Computed values

With DD-RSH-CAM with spin-orbit coupling, we obtain for orthorhombic Bi3TlO4I2 [Amm2] a computed lowest direct band-to-band transition energy minus band gap in DD-RSH-CAM of 0.47 eV.